Computed values

1. bare tetragonal SrTiO3(001), TiO2-ended, ordered monolayer of the alcohol C8H18O (R-OH → RO* + H*, R = octyl, H* on a surface anion), areal density 4.95 nm⁻², 3-molecule supercell: optB88-vdW on rev-vdW-DF2 geometries (remark: this kind of calculation missed its lab check; such changes were mostly too negative) coating-induced work function change Δφ from the vacuum level shift under flat-band conditions -0.85 eV
2. uncoated NiAl(110) substrate, ordered monolayer of the thiol C10H5F17S (R-SH → RS* + ½ H2, R = 1H,1H,2H,2H-perfluorodecyl), areal density 3.46 nm⁻², 2-molecule supercell: r2SCAN+rVV10 on rev-vdW-DF2 geometries (remark: this kind of calculation missed its lab check; such changes were mostly too negative) overlayer-induced change in work function ΔW -0.07 eV
3. adsorbate-free Ta(110) surface, ordered monolayer of the phosphonic acid C12H27O3P (R-PO(OH)2 → RPO3H* + ½ H2, R = dodecyl), areal density 3.72 nm⁻², 2-molecule supercell: optB88-vdW on rev-vdW-DF2 geometries (remark: this kind of calculation missed its lab check; such changes were mostly too negative; noisy by about 0.05 eV) overlayer-induced change in work function ΔW -2.33 eV
4. clean (001) surface of monoclinic HfO2, ordered monolayer of the phosphonic acid C11H23O3P (R-PO(OH)2 → RPO3H* + H*, R = undec-10-enyl, H* on a surface anion), areal density 2.53 nm⁻², 2-molecule supercell: rev-vdW-DF2 (remark: this kind of calculation missed its lab check; such changes were mostly too negative; the surface may rebuild to a lower form; protons moved, so the layer isn't quite the equation's product; includes a rearrangement of the surface) coating-induced work function change Δφ from the vacuum level shift under flat-band conditions -1.89 eV